We ran Stillinger-Weber (force field) on ordered ZnS<sub>0.4</sub>Se<sub>0.2</sub>Te<sub>0.4</sub> (C222, #21) and found that its volume per atom is 24.0 Å3/atom.
We ran PW91 on ordered Hf<sub>0.5</sub>Zr<sub>0.25</sub>Ti<sub>0.25</sub>O<sub>2</sub> (P-42m, #111) (-1.2% biaxial strain in the (001) plane) and found that its m<sub>e</sub>* is 2.04 m_e.
When Pb<sub>4</sub>GeSe<sub>3</sub>Te<sub>2</sub> (Cm, #8) (on the lattice of Pb4SnSe3Te2) is calculated with PW91, the m<sub>e</sub>* is 0.18 m_e.
When Sr<sub>3</sub>Fe<sub>2</sub>O<sub>5</sub>Br<sub>2</sub> (I4/mmm, #139) (+1.5% biaxial strain in the (001) plane) is calculated with PBE+D3(BJ) (remark: not the ground state), the strain perpendicular to the (001) plane is -2.118 %.